Task: estimate the LDA (VWN) result for tetragonal Ni5GeS2 in I4/mmm, #139.
Answer: electronic DOS in a window of about ±0.2 eV centered on the Fermi energy 0.624 states/eV per atom

Q: What does GGA-PBEsol give for the (010) surface of Sc2SbBi in Pbcm (7.2 Å film)?
A: The electronic DOS in a window of about ±0.2 eV centered on the Fermi energy is 0.200 states/eV per atom.

Q: What does GGA-PBEsol give for a (111) slab of cubic La6NiSn2 in Fm-3m, #225 (11.7-Å-thick slab)?
A: The electronic DOS in a window of about ±0.2 eV centered on the Fermi energy is 1.391 states/eV per atom.

Q: What does MS0 give for tetragonal Cr2As in P4/nmm, #129 (remark: doubtful)?
A: The electronic DOS in a window of about ±0.2 eV centered on the Fermi energy is 0.462 states/eV per atom, the spin polarization around the Fermi energy is -44.54 % and the maximum site-projected spin moment is 1.862 μB.
Experiment gives it an ordered moment of 0.4 μB (Cu2Sb type, for Cr, site M(I)).

Q: What does SOGGA give for a (101) slab of tetragonal Ba4Sr4Ca5 in I4/m, #87 (11.0-Å-thick slab)?
A: The electronic DOS in a window of about ±0.2 eV centered on the Fermi energy is 1.565 states/eV per atom.

Q: What does r²SCAN give for a slab cut parallel to the (001) plane of Fe4Al3 (film thickness ~10 Å, {100}-oriented with respect to the parent cubic axes)?
A: The electronic DOS in a window of about ±0.2 eV centered on the Fermi energy is 0.311 states/eV per atom, the spin polarization around the Fermi energy is 9.14 % and the maximum site-projected spin moment is 2.548 μB.

Task: estimate the r²SCAN result for a (100) slab of tetragonal TiWCu in P4/nmm, #129 (7.8-Å-thick slab).
Answer: electronic DOS in a window of about ±0.2 eV centered on the Fermi energy 0.911 states/eV per atom

Q: What does optPBE-vdW give for monoclinic PtNiGa in C2/m, #12?
A: The electronic DOS in a window of about ±0.2 eV centered on the Fermi energy is 0.432 states/eV per atom.

Task: estimate the optB88-vdW result for the (11-20) surface of BaSrPt2Ga2 in P-3m1 (4.4 Å film) (remark: doubtful).
Answer: electronic DOS in a window of about ±0.2 eV centered on the Fermi energy 0.437 states/eV per atom

Task: estimate the GGA-PBEsol result for a (10-10) slab of trigonal MgLaIr2Ge2 in P-3m1, #164 (15.0-Å-thick slab).
Answer: electronic DOS in a window of about ±0.2 eV centered on the Fermi energy 0.551 states/eV per atom

Task: estimate the r²SCAN result for rhombohedral Sc4Co2Cu in R-3m, #166.
Answer: electronic DOS in a window of about ±0.2 eV centered on the Fermi energy 0.639 states/eV per atom

Q: What does HSE03 give for a slab cut parallel to the (110) plane of Cs2TcBr6 (~11 Å thick, indexed on the ordered crystal's axes, outermost Br replaced by I) (remark: doubtful: the cells may be in different spin or electronic states, so their differences needn't come from the stated change)?
A: The electronic DOS in a window of about ±0.2 eV centered on the Fermi energy is 0.469 states/eV per atom.

Q: What does r²SCAN give for tetragonal Sr3Mg2 in P4/mmm, #123?
A: The electronic DOS in a window of about ±0.2 eV centered on the Fermi energy is 0.982 states/eV per atom.

Task: estimate the r2SCAN+rVV10 result for a (100) slab of monoclinic BaNi3P2 in C2/m, #12 (6.6-Å-thick slab).
Answer: electronic DOS in a window of about ±0.2 eV centered on the Fermi energy 0.599 states/eV per atom

Task: estimate the HSE result for a (110) slab of cubic LaYAg2 in Fm-3m, #225 (10.4-Å-thick slab).
Answer: electronic DOS in a window of about ±0.2 eV centered on the Fermi energy 0.821 states/eV per atom

Task: estimate the r²SCAN result for the (010) surface of Mg2PtPd3 in Cmmm (6.1 Å film).
Answer: electronic DOS in a window of about ±0.2 eV centered on the Fermi energy 0.741 states/eV per atom